Simulation summary

CdCuO$_2$ (space group P2$_1$/m) was studied in MACE-MPA-0 (machine-learned potential), where its volume equals 13.7 Å³ per atom.
Within r²SCAN+D3(BJ), W$_2$SSe$_3$ (space group C2/m) (under biaxial strain of +2% in the (100) plane) is found to have a volume of 20.5 Å³ per atom.
Within MACE-MPA-0 (machine-learned potential), Pb2ZrNbO6 (space group P4mm) is found to have an elastic constant C44 of 8.36 GPa.
In experiments on unstrained TiO2 (anatase, I41/amd), the smallest direct gap is 3.5 eV. TiO$_2$(B) (space group C2/m) (-3% uniaxial strain parallel to [010]) was studied in r²SCAN, where its calculated smallest direct gap equals 3.490 eV.